Calculated properties

We ran DFT (LDA) on AuP₃O₈ in C2/m and found that its calculated band-gap energy is 2.75 eV.

We ran DFT (PBEsol) on Ti₂TaMoRh₂ in P4mm and found that its density is 10.50 g/cm^3, its mean nearest-neighbour distance is 2.594 Å, its length of lattice vector a is 3.170 Å, its lattice constant c is 9.105 Å and its average first-shell bond length around the Rh site is 2.823 Å.